hcp Ru(0001) with one adsorbed Ru atom per cell, cell cross-section parallel to the surface: 101 Å² / PBEsol + Boltzmann transport (remark: the same calculation in r2SCAN missed its lab check) / drift-momentum loss fraction 1 − p on electron scattering (specular = 0): 0.509 / excess resistivity × film thickness per surface, thick-film limit: 3.66 μΩ cm nm / non-specular (diffuse) scattering cross section per defect: 48.1 Å² / Δ(ρt)/nd with nd in nm⁻² (clean surface as reference): 3.46 μΩ cm nm
bare Mo(110), reaction SiMe2(NMe2)2 → C6H17N2Si* + H* (by C-H scission; SiMe2(NMe2)2 = bis(dimethylamino)dimethylsilane), 1.12 nm² cell / RPBE//r2SCAN+rVV10 (remark: r2SCAN+rVV10 missed its lab check on barriers; crowded by its periodic images) / activation energy from the adsorbed state: 0.22 eV